First-principles data

The (01-12) face of 15R-zinc monosulfide (terminated by half a plane of Zn, with S, Zn and S beneath, from the bulk band edges) was studied in DFT-HSE06, where its ionization potential equals 6.82 eV. As measured, ZnS (phase not stated) has an ionisation energy of 7.5 eV.
Within DFT-HSE06, the (010) face of Ba2GdCl7 (P21/c) (Cl-terminated, with Gd beneath, from the bulk band edges) is found to have an ionization potential of 8.19 eV.
The (213) face of DyPS4 (I41/acd) (terminated by S (out of PS), with 2 S, S, 2 S, 2 Dy, P (out of PS) and P3S3 beneath, from the bulk band edges) was studied in DFT-r2SCAN (remark: 4f levels left out), where its ionization potential equals 6.73 eV.
The (001) face of Gd4Al4O11 (Pm) (terminated by 2 O, with Gd and Al2O beneath, from the bulk band edges) was studied in DFT-HSE06, where its ionization potential equals 3.97 eV.
The (110) surface of C6H12Cl2GeSe2 (Cmc21) (ending in Cl over Cl, Ge, H, CH2, 2 H, H, C, CSe and H, from the bulk band edges) was studied in DFT-HSE06, where its ionization potential equals 6.16 eV.
Within DFT-r2SCAN, the (001) face of MgNi2O4 (I41/a) (Mg-terminated, with 2 O beneath, from the bulk band edges) is found to have an ionization potential of 4.46 eV.
The (11-20) surface of Mg3In2Se6 (R3) (ending in Se (out of MgSe) over Mg2Se (out of Mg2Se2) and In2Se3, from the bulk band edges) was studied in DFT-HSE06, where its ionization potential equals 6.31 eV.
Within r2SCAN+rVV10, the (110) face of C14H16N2O8Zn (P-1) (H-terminated, with 2 H, H (out of 3 H) and C beneath, from the bulk band edges) is found to have an ionization potential of 5.20 eV.
Within DFT-r2SCAN, the (100) face of Ba3Bi2(PO4)4 (C2/c) (terminated by half a plane of Ba, with O beneath, from the bulk band edges) is found to have an ionization potential of 4.92 eV.
The (001) face of iron(III) hydrogen diphosphate (P21/c) (H-terminated, with Fe beneath, from the bulk band edges) was studied in DFT-HSE06, where its ionization potential equals 10.67 eV.
The (211) face of BiCu2O4 (I41/a) (O-terminated, with BiO beneath, from the bulk band edges) was studied in DFT-HSE06, where its ionization potential equals 6.54 eV.
Within DFT-HSE06, the (001) face of Cs(NH3)OH (P21/c) (terminated by H (out of CsH2), with O, O, H, CsH (out of CsH2), H, N, H, 2 H, Cs, H, N, N, H, Cs, 2 H, H, N, H and CsH2 beneath, from the bulk band edges) is found to have an ionization potential of 5.77 eV.
The (001) face of chalcopyrite zinc tin diarsenide (terminated by half a plane of As, with ZnSn beneath, from the bulk band edges) was studied in DFT-HSE06, where its ionization potential equals 5.23 eV.
Within DFT-r2SCAN, the (114) surface of CuIn3P2S2 (P-4m2) (ending in CuIn3P2S2 over CuIn3P2S2, from the bulk band edges) is found to have an ionization potential of 4.89 eV.
Within DFT-HSE06, the (01-12) face of AuScO2 (R-3m) (O-terminated, with AuSc beneath, from the bulk band edges) is found to have an ionization potential of 5.42 eV.
The (100) face of lisiguangite (BiCuPtS3) (Bi-terminated, with Cu, 3 S, Bi, 2 Pt, Cu and 3 S beneath, from the bulk band edges) was studied in DFT-HSE06, where its ionization potential equals 3.67 eV.
Within DFT-r2SCAN, the (001) face of BaMg2O3 (Immm) (BaO-terminated, with Mg beneath, from the bulk band edges) is found to have an ionization potential of 3.38 eV.
Within DFT-HSE06, the (101) surface of SrCrF4 (I4/mcm) (ending in F over Cr, from the bulk band edges) is found to have an ionization potential of 6.11 eV.
The (100) face of SBN50 (P4/mmm) (terminated by half a plane of O, with BaNb2O2 beneath, from the bulk band edges) was studied in DFT-HSE06, where its ionization potential equals 7.38 eV.
The (010) face of fluor-topaz (Al2SiO4F2) (F-terminated, with AlO beneath, from the bulk band edges) was studied in DFT-HSE06, where its ionization potential equals 10.96 eV.
The (110) face of manganese(II) metasilicate (C2/c) (O-terminated, with Mn beneath, from the bulk band edges) was studied in r2SCAN+U, where its ionization potential equals 6.46 eV.
The (100) face of C17H9Cl2NO3Pb (P-1) (Cl-terminated, with H beneath, from the bulk band edges) was studied in DFT-HSE06, where its ionization potential equals 6.29 eV.
Within r2SCAN+rVV10, the (001) face of Ba4P2O (Cmce) (terminated by half a plane of Ba, with Ba beneath, from the bulk band edges) is found to have an ionization potential of 2.02 eV.
Within DFT-HSE06, the (001) face of Cu2MgSiSe4 (I-42m) (terminated by half a plane of Cu, with 2 Se beneath, from the bulk band edges) is found to have an ionization potential of 5.42 eV.
Within r2SCAN+U, the (001) face of SrMo3O6(PO4)2 (P21/m) (O-terminated, with O and O beneath, from the bulk band edges) is found to have an ionization potential of 6.90 eV.
Within DFT-HSE06, the (101) surface of Mn(OH)Cl (Pnma) (ending in Cl over Cl and H, from the bulk band edges) is found to have an ionization potential of 7.29 eV.
The (110) face of pyrochlore-type indium pyrosilicate (terminated by half a plane of InSi, with 2 O beneath, from the bulk band edges) was studied in DFT-HSE06, where its ionization potential equals 7.10 eV.
Within DFT-r2SCAN, the (110) face of Y3SbO7 (Cmcm) (terminated by half a plane of O, with 2 O and Y beneath, from the bulk band edges) is found to have an ionization potential of 6.23 eV.
The (001) surface of Sr2YNbO6 (P21/c) (ending in O over 2 Sr, from the bulk band edges) was studied in DFT-HSE06, where its ionization potential equals 5.21 eV.
The (21-34) surface of HfNb3O6 (R-3) (ending in HfNb3O6 over HfNb3O6, from the bulk band edges) was studied in DFT-HSE06, where its ionization potential equals 4.51 eV.
Within DFT-r2SCAN, the (010) face of cesium yttrium diphosphate (P21/c) (O-terminated, with O, O and O beneath, from the bulk band edges) is found to have an ionization potential of 7.39 eV.
Within DFT-r2SCAN, the (001) face of chalcopyrite magnesium silicon arsenide (I-42d) (terminated by half a plane of As, with MgSi beneath, from the bulk band edges) is found to have an ionization potential of 5.54 eV.